Simulation summary

* OH-terminated amorphous HfO2 (6.7 OH nm⁻²), reaction O-H* + HfCp(NMe2)3 → O-Hf(C5H5)(NMe2)2* + HNMe2 (HfCp(NMe2)3 = (cyclopentadienyl)tris(dimethylamido)hafnium) at a full inhibitor layer of isopropanol (bound by iPrOH + OH* → C3H7O* + H2O; 5.0 per nm²), less one molecule per cell,, 1.19 nm² supercell, gas pressure 10 Pa: transition-state theory on r2SCAN+rVV10 (remark: not checked against measurements; from a constrained structure, not a true saddle; one patch of a glass that a learned potential made; with estimated vibrations) log₁₀ of the Arrhenius prefactor for the surface reaction starting from the adsorbed state, in s⁻¹, at 250 °C 8.1, log10 of the rate constant from the adsorbed state in s⁻¹ at 250 °C -32.3
* adsorbed GeH4 on alpha-cristobalite SiO2(101), 4.9 single SiOH/nm², associative (non-dissociative) adsorption at 0.61 nm⁻²: r2SCAN+rVV10 q_ads (Bader, net) 0.02 e, adsorption-induced vacuum level shift -0.08 eV
* bare Ru(0001) surface, thiophene adsorbed, 1.01 nm² supercell, gas pressure 10 Pa: transition-state theory on r2SCAN+rVV10 log10(equilibrium coverage) of the molecularly adsorbed species at 250 °C, as a fraction of sites and with reactions neglected 0.0
* amorphous InGaZnO4 of low density (4.75 g/cm³), O atom (bonded to 2 Ga and 1 Zn at 1.84 to 2.04 Å), defect-free, quenched sample 2: HSE06 on r2SCAN geometries (remark: such values missed their lab check; a learned potential made the glass) ¹⁷O QCC (C_Q) 5.49 MHz
* diamond cubic Si in Fd-3m, vacancy of Si, net spin 0 μB at charge 0 and 1 μB at charge -1: HISS (remark: the spin is unsure) mass-weighted lattice relaxation ΔQ between the 0 and -1 charge states 3.05 amu^½ Å, maximum atomic displacement between charge states 0 and -1 0.24 Å
* C2H4 adsorbed on Mo(110): rev-vdW-DF2 (remark: this method missed its lab check) E_ads (negative if bound) -1.79 eV, ΔE_form (ref. CH4(g) and H2(g)) 0.56 eV
* solid In(C17H32N3)(Me)2 (C17H32N3 has SMILES CCN(CC)C(=NC1CCCCC1)[N-]C1CCCCC1), molecular crystal, space group C2/c, 2 formula units per primitive cell, hypothetical packing copied from the Al analogue: PBE0-D4//rev-vdW-DF2 (remark: the same calculation in rev-vdW-DF2 missed its lab check on differences between like compounds; the real compound may be bridged, and far less volatile) sublimation energy at 0 K without ZPE 112.0 kJ/mol, estimated sublimation enthalpy ΔH_sub at 298 K (static ΔE_sub − 2RT) 107.0 kJ/mol, static sublimation energy (D4 dispersion term only) 128.7 kJ/mol
* reaction AlH(acac)* → Al(acac)* + H* on Rh(111), acac: acetylacetonate: r2SCAN+rVV10//rev-vdW-DF2 (remark: the same calculation in rev-vdW-DF2 missed its lab check; the slab's lower magnetic state isn't used) energy barrier for the surface reaction from the adsorbed initial state 0.10 eV
* Y-substituted wurtzite GaN (25% cation-site substitution), no applied stress, one SQS realization with cell contents Ga36Y12N48, uniformly poled (one domain): HSE06 (remark: not checked against measurements) second-order elastic constant C11 266 GPa, second-order elastic constant C12 129 GPa, second-order elastic constant C13 114 GPa, second-order elastic constant C33 248 GPa, second-order elastic constant C44 74 GPa
* Zn-doped anatase TiO2 with 2 Zn substituting for Ti and 2 oxygen vacancies per 8 formula units, minimum-energy configuration among those examined, no residual stress, sp. gr. P21, anatase parent-cell axes (a ≤ b), monodomain at constant strain and 0 K: r2SCAN+rVV10 with PBEsol's Born charges and ε∞ (remark: this method missed its lab check; the anatase cell is probably only metastable; the anatase cell is partly reconstructed) minimum principal static relative permittivity 15.1, intermediate principal static dielectric constant 19.6, max. principal static k-value 24.0
* (111) surface of iridium with 25% of its fcc hollows occupied by oxygen in a 2×2 superstructure, F atom (bonded to C, and to Ir of the surface) of intact adsorbed hexafluorobutadiene, θ = 0.98 nm⁻²: r2SCAN on r2SCAN+rVV10 geometries (remark: at best metastable, as a reacted form is lower; a bond of the surface opens) ground-state QTAIM charge of F -0.62 e, net Bader charge of the core-ionized fluorine atom, core-hole charge included 0.01 e, Bader electrons gained by the adsorbate upon core-hole creation (overestimates the charge transfer) 0.54
* wurtzite AlN in P63mc, Be on Al's site next to a vacancy of Al, net spin 1 μB at charge +1 and 0 μB at charge 0, in a metastable form at charge 0: HSE06 (remark: the same atoms are lower as another defect; such values missed their lab check) luminescence band width at 0 K for capture of an electron by the defect with charge +1 0.58 eV, full width at half maximum of the emission band at 0 K for hole capture at charge 0 0.45 eV
* monoclinic ZrO2, Zr-site Os, net magnetization 3 μB (q = +1), 2 μB (q = 0): HISS (remark: such values missed their lab check) luminescence band width at 0 K for capture of an electron by the defect with charge +1 0.56 eV
* the transition state of the gas-phase ligand exchange TiCl4 + Al(C2H5)3 → Ti(C2H5)Cl3 + Al(C2H5)2Cl, singlet path, step 2 of 2: ωB97X-D3(BJ) abs(ν_imag) 56 cm-1, net Hirshfeld charge on the first reactant moiety -0.19 e
* gas-phase reaction ZnH(OEt) → ZnH(OH) + C2H4: transition-state theory on r2SCAN-D4//PBE0-D3(BJ) (remark: not checked against measurements) log10 k∞ (s⁻¹) at 200 °C -13.2, log10 k∞ (s⁻¹) at 300 °C -8.5, log10 k∞ (s⁻¹) at 400 °C -5.2
* cubic diamond (C), F at a substitutional site, q = -1, S = 1, approx. C3v: PBEsol on HSE06 geometries N↑ − N↓ summed over all C atoms 1.87 electrons, N↑ − N↓ summed over all F atoms 0.13 electrons
* wurtzite Al0.67Sc0.33N(0001) film sandwiched between Al-terminated RuAl(001) electrodes under short-circuit conditions, 8 cation planes thick, ordered alloy with zigzag chains of the rarer cation, CsCl-type RuAl strained to fit the film, abrupt single-domain model, planes counted from the interface that the polarization points away from: r2SCAN+rVV10 (remark: not checked against measurements; the electrode is strained by up to 5.5%) Bader charge averaged over the cations in cation plane 7 2.22 e, Bader charge averaged over the cations in cation plane 8 1.95 e
* Al in No. 225, close-packed B-type step (triangular microfacet) on the (111) surface, mean for Al atoms coordinated by 9 atoms within 3.41 Å, non-reconstructed (221) vicinal with single-height steps separating terraces of width 8.2 Å: PBEsol z − z_bulk (z along the outward normal of the vicinal surface) 0.01 Å, average relative bond-length change Δd/d_bulk -0.6 %
* [Al(H2O)6]³⁺ + HO2⁻ ⇌ [Al(HO2)(H2O)5]²⁺ + H2O in water, ligand, in any protonation state: peroxide: LC-ωPBE-D3(BJ)/SMD//B3LYP-D4 with no outer waters (remark: the same calculation in ωB97M-V/SMD missed its lab check; the method's mean absolute error on like measurements is 8.8 log units) log10 of the complex formation constant at 25 °C 18.3
* Al(N(CH3)2)(Me-amd) adsorbed on Al/Rh-terminated RhAl(110), Me-amd: N,N'-dimethylacetamidinate: r2SCAN+rVV10//rev-vdW-DF2 (remark: the same calculation in rev-vdW-DF2 missed its lab check) E_form using solid Al and CH4, NH3 and H2 gases as references 3.16 eV
* polar o-phase (Pca21) Hf0.5Zr0.5O2 (011) film with 8 layers of metal ions and vacuum on both sides, alternating hafnium and zirconium planes, polar direction c, 1 by 2 cell of area 75 Å² in which the positive face gains 3 F⁻ and the negative face has 3 O replaced by F: r2SCAN on r2SCAN+rVV10 geometries (remark: not checked against measurements; includes the effect of the field from its faces' net charge; rough, as the bare film leaves this phase) energy change ΔE on adding charges to the faces of the bare film by uptake of HF and loss of H2O (per pair, negative when favoured) -2.144 eV
* V_O–F complex near the a-Al2O3/a-In3GaZn2O8 interface, within non-crystalline In3GaZn2O8, 2.6 Å from interface no. 1: HSE06 (remark: one site in one model; the defect moves or rebonds away from this site; a lower structure may be missing; not checked against measurements) E_bind (> 0 if bound) relative to interstitial F 5.9 Å into amorphous In3GaZn2O8, EF at VBM (a-In3GaZn2O8) 1.56 eV, binding energy versus interstitial F 5.9 Å into amorphous In3GaZn2O8, positive if bound, EF at the center of the a-In3GaZn2O8 band gap 1.56 eV
* one silicon atom incorporated on the nickel sublattice of NiAl at 2.1 Å below the Al/Ni-terminated (110) face: rev-vdW-DF2 (remark: this method missed its lab check on pure metals) ΔE for host + Si(s) → host with Si replacing one Ni + Ni(s, ferromagnetic) 1.57 eV, segregation energy ΔE_seg referenced to a like site 4.2 Å beneath the surface (negative values favour this site) -0.60 eV
* Si–N bond cleavage in Si(NH2)3-NHCH3 (a cluster model of SiCN) by HF2⁻ in aqueous solution, 3 additional explicit water molecules, 1 M etchant, associative mechanism: LC-ωPBE-D3(BJ)/SMD//B3LYP-D4 (remark: this method missed its lab check) ΔG(separated reactants → reactant complex) at 25 °C 4.7 kJ/mol, G_rel of the 1st TS (forming Si–F bond, 25 °C, zero at separated reactants) 30.8 kJ/mol, Gibbs free energy of the intermediate (adduct) relative to the separated reactants at 25 °C -26.4 kJ/mol, free energy of the second transition state (Si–N bond breaking) relative to the isolated reactants at 25 °C -1.9 kJ/mol, ΔG(separated reactants → product complex) at 25 °C -42.8 kJ/mol